[r2SCAN, with faces that PET-OMat relaxed and DFT didn't] K2Si4O9 (space group P-3), face: (0 0 1): formation energy of a 5 nm nanoparticle (slabs relaxed with an MLIP only) = -2.758 eV per atom
[r2SCAN, with faces that PET-OMat relaxed and DFT didn't] HfSiS (space group P4/nmm): formation energy of a 5 nm nanoparticle (slabs relaxed with an MLIP only) = -1.148 eV per atom
[r2SCAN, with faces that PET-OMat relaxed and DFT didn't] Th2Rh2In (space group P4/mbm): formation energy of a 5 nm nanoparticle (slabs relaxed with an MLIP only) = -0.734 eV per atom
[r2SCAN, with faces that PET-OMat relaxed and DFT didn't] BaCeN2 (space group R-3m): formation energy of a 5 nm nanoparticle (slabs relaxed with an MLIP only) = -1.186 eV per atom
[r2SCAN, with faces that PET-OMat relaxed and DFT didn't] Ni2Ga3 (space group P-3m1): formation energy of a 5 nm nanoparticle (slabs relaxed with an MLIP only) = -0.293 eV per atom
[r2SCAN+rVV10, with faces that PET-OMat relaxed and DFT didn't] EuCu2Te2 (space group P-3m1), face: (0 0 1): formation energy of a 5 nm nanoparticle (slabs relaxed with an MLIP only) = -0.722 eV per atom